compound & symmetry & functional & remark & E$_{form}$ [eV/atom] \\
\hline
C1 N2 O2 Y2 & P6$_3$/mmc & DFT-PBEsol & - & -2.25 \\
Co1 Ni1 S2 & R$\bar{3}$m & DFT-HSE06 & - & -0.43 \\
Si1 Sn5 & P$\bar{6}$2m & rev-vdW-DF2 & - & 0.26 \\
Pb5 S1 Se4 & C2/m & r2SCAN+rVV10 & - & -0.69 \\
LuScSi2O7 & C2 & DFT-PBEsol & - & -3.29 \\
BaGaN & P4/nmm & DFT-HSE06 & doubtful: it includes the strain energy of another functional's geometry & -0.43 \\
Ca2 Fe1 N2 & C2/m & SOGGA & not the ground state & -0.78 \\
I6 In1 Na2 Y1 & R3 & DFT-PBEsol & - & -1.32 \\
LaPdGa6 & P4/mmm & optPBE-vdW & - & -0.51 \\
Al4 Ba1 Pd2 Sr1 & Amm2 & BEEF-vdW & - & -0.56 \\
Mo1 O2 Rb2 S2 & C2/c & DFT-r2SCAN & - & -1.74 \\
Cu1 Nb1 & P4/mmm & AM05 & - & 0.10 \\
Ba1 O5 Sr4 & C2/m & DFT-PBEsol & - & -2.75 \\
Pb2SnSSe2 & P-3m1 & r2SCAN+rVV10 & - & -0.61 \\
Cs2Pd3Se4 & Fmmm & DFT-HSE06 & - & -0.94 \\
TeAsBr & P3m1 & rVV10 & - & -0.39 \\